First-principles data

Compound	Symmetry	System	Method	Remark	Result
Cu (111), bare	-	MoO2Cl2 adsorbed on a full inhibitor layer of ethanol (bound by EtOH → C2H5O* + ½ H2; 4.7 per nm²), less one molecule per cell,, 1.48 nm² cell	optB88-vdW//r2SCAN+rVV10	not checked against measurements; a better pose may have been missed; the inhibitors move aside, over an unknown barrier	molecular adsorption energy (negative if bound) -1.40 eV
amorphous In-Ga oxide (In:Ga = 3:1)	-	In atom (bonded to 5 O; 3.00 Å from the defect) at interstitial H (charge -1; as H on metal; nearest metals In at 1.8 Å, In at 2.0 Å, Ga at 2.8 Å, In at 3.0 Å and Ga at 3.7 Å)	r2SCAN meta-GGA	not checked against measurements; a learned potential made the glass; usually not the lowest form at this charge; without the cell's charged background, about 0.2 eV higher per unit of positive charge; with the core hole its sign may differ	initial-state In 1s binding-energy shift (relative to its element's mean in the defect-free film) 0.03 eV; initial-state In 1s binding-energy shift (relative to the same atom without the defect) 0.07 eV
monoclinic hafnium dioxide	-	interstitial hydrogen atom complexed with a magnesium atom occupying a hafnium lattice site, charge 0, spin 1/2, about C1 symmetry, nucleus: O with 1 Mg at 2.13 Å and 3 Hf at 2.14 to 2.22 Å, 2.6 Å from the atom with the most spin	HSE06 hybrid DFT	this charge is never the stable one	net p spin on the atom (in its PAW sphere) 0.024 electrons
bcc W(110) with one surface W vacancy per cell	-	114 Å² surface cell	LAK + Boltzmann transport	the same calculation in r2SCAN missed its lab check	diffuseness 1 - p of electron scattering (share of drift momentum lost, 0 if specular) 0.412; added resistivity times thickness per surface of a thick film (averaged over current directions) 6.72 μΩ cm nm; added resistivity times thickness per surface of a thick film (current along [001]) 8.16 μΩ cm nm; added resistivity times thickness per surface of a thick film (current along [1-10]) 5.28 μΩ cm nm; diffuse-scattering cross-section per defect 43.6 Å²; rise in resistivity times thickness over the clean surface's, scaled to one defect per nm² 7.12 μΩ cm nm
a-Si3N4 with 4.3 NH2/nm² and 4.3 NH/nm²	-	reaction MoO2Br2 → MoO2Br2* (in which the surface's Si-N bond parts) at a full inhibitor layer of acetic acid (bound by AcOH + NH2* → C2H3O2* + NH3; 4.3 per nm²), less one molecule per cell,, 1.16 nm² cell, gas at 10 Pa	transition-state theory on optB88-vdW//r2SCAN+rVV10	not checked against measurements; its edge-sharing tetrahedra may be unusually reactive; one patch of a glass that a learned potential made; the slab has a lower form; with estimated vibrations	log10 of the rate constant of the reaction from the adsorbed state in s⁻¹ (400 °C) 4.3
aqueous cleavage of the Si-O bond of SiF2-O in the ring SiF2O(SiH2O)4 (a cluster model of SiO2) by F⁻	-	3 further explicit waters, etchant at 1 mol/L, an alternative to the lowest path found, associative path	ωB97M-V/SMD//B3LYP-D4	this method missed its lab check	Gibbs energy barrier at 25 °C (largest rise from the reactants or any minimum reached first) 49.9 kJ/mol
GaN (gallium(III) nitride)	-	chromium atom occupying a gallium lattice site, charge +1, spin 1, about C3v symmetry, nucleus: Ga with 4 N at 1.93 to 1.99 Å, 3.2 Å from the atom with the most spin, mean of 6 alike	PBEsol on HSE06 geometries	-	quadrupole coupling eQVzz/h of ⁶⁹Ga 14.6 MHz; net spin on the atom (in its Voronoi cell) 0.009 electrons
clean Si(001)-2×1	-	neutral C atom on Si's site, 2.36 nm² cell	HSE06-D3(BJ)//r2SCAN+rVV10	r2SCAN+rVV10 missed its lab check	segregation energy from the ninth atomic layer to the sixth atomic layer (negative if favourable) -0.05 eV
hydroxylated α-cristobalite SiO2(101) (single silanols, 4.9 OH/nm²)	-	C atom (in C12H31MoN4; bonded to N and 3 C; C-N 1.44 Å, C-C 1.54 Å) of the adsorbed product of the step O-H* + Mo(NtBu)2(NMe2)2 → O-Mo(NtBu)(NHtBu)(NMe2)2*, coverage 0.61 per nm²	PBEsol ΔSCF on r2SCAN+rVV10 geometries	its lab check passed, but had no case like this; the product may have lower forms	core-level C 1s binding energy (from the vacuum level of the adsorbate-free surface, calibrated to one measured line) 292.06 eV
amorphous In-Zn mixed oxide with a molar In-to-Zn ratio of 5:1	-	In atom (bonded to 4 O and 1 H; to 4 O without the defect; 1.92 Å from the defect) at interstitial H (charge -1; as H on metal; nearest metals In at 1.9 Å, In at 1.9 Å, Zn at 2.8 Å, Zn at 2.9 Å and In at 3.1 Å)	LAK on r2SCAN geometries	such values missed their lab check, which had only other elements; a learned potential made the glass; usually not the lowest form at this charge; includes a lasting rearrangement of the glass	quadrupole coupling C_Q of ¹¹⁵In 238 MHz
2H-tungsten disulphide	P63/mmc, #194	aluminum atom occupying a tungsten lattice site	r2SCAN+rVV10	-	Bader charge of the Al atom (defect charge -2) 2.40 e; Bader charge of the Al atom (defect charge -3) 2.40 e
the gas-phase dissociative ionization e⁻ + Zr(CH2Ph)Cl3 → Zr(CH2Ph)Cl2 + Cl⁺ + 2 e⁻	-	-	r2SCAN-D4//ωB97X-D3(BJ)	not checked against measurements	thermochemical threshold energy at 0 K 17.78 eV
the gas-phase reaction AsI2 → AsI + I	-	-	a collision-limit estimate on PBE0-D3(BJ)	not checked against measurements	log10 of an upper bound on the high-pressure rate constant in s⁻¹ (200 °C) -6.6; log10 of an upper bound on the high-pressure rate constant in s⁻¹ (300 °C) -2.7; log10 of an upper bound on the high-pressure rate constant in s⁻¹ (400 °C) 0.0
ZrO2:Y (Pca2₁, 6.25% cation-site substitution, 1.56% of O sites vacant for charge balance)	-	(111) film at 0% biaxial strain, one quasi-random Zr30Y2O63 cell, single domain, axis 1 the long one and 3 along the polarization as counted from fluorite	DFT (PBEsol)	not checked against measurements	piezoelectric constant d33,f of a clamped film (along its normal) -1.57 pm/V
clean CoSi2(111) with the surface stacking sequence Si/Co/Si	-	C atom (bonded to H and 2 C, and to Co of the surface; one of 2 alike) of intact adsorbed CpH, coverage 0.91 per nm²	RPBE ΔSCF on r2SCAN+rVV10 geometries	its lab check passed, but had no case like this	core-level C 1s binding energy (from the Fermi level, calibrated to one measured line) 284.02 eV
GaAs (gallium(III) arsenide)	-	missing gallium atom, charge -2, spin 1/2, about C3v symmetry, nucleus: Ga with 4 As at 2.45 to 2.46 Å, 4.73 Å from the atom with the most spin, mean of 3 alike	HSE06 hybrid DFT	sensitive to the k-mesh; the isotropic part lacks core polarization	isotropic ⁶⁹Ga hyperfine coupling a -11.5 MHz; axial ⁶⁹Ga hyperfine coupling b (A∥ = a + 2b) -0.23 MHz